At the HSE06-D3(BJ)//r2SCAN+rVV10 level, the etch step (*O)SiCl3 + HCl(g) + H2O(g) → *OH + H2O(g) + SiCl4(g) (HCl breaking the last Si-O back bond, with H2O as the proton's relay; once the site has reacted with 2 HCl) on amorphous SiO2 surface bearing 4.1 OH per square nanometer (Si site with initial bond lengths Si-O 1.61 Å and Si-Cl 2.01, 2.03, 2.04 Å, breaking the 1.61 Å bond, 1.45 nm² cell) (remark: r2SCAN+rVV10 missed its lab check on barriers; a proton is already shared or passed in the adsorbed state; one patch of a glass that a learned potential made; one site of one small amorphous model; the surface is metastable, as it has a lower form) shows a forward barrier from the adsorbed state of 1.31 eV and an overall energy barrier (largest increase from any state to a subsequent one, including desorption) of 1.38 eV.

According to r2SCAN+rVV10, the etch step (*Si)2(*SiCl)SiCl + HCl(g) → (*Si)2SiCl2 + *SiHCl (HCl breaking the Si-Si dimer bond) on Si(100)-(2×1) slab fully Cl-capped at the dimers, one Cl per dimer atom (lateral cell area of 1.18 nm²) (remark: this method missed its lab check on barriers; a lower path may exist) has an activation energy E_a, referenced to the adsorbed state of 1.67 eV, an energy of the transition state relative to the isolated reactants of 1.51 eV, an activation energy of the reverse reaction of 1.62 eV and an overall energy barrier (largest energy rise from any state to any later state) of 1.67 eV.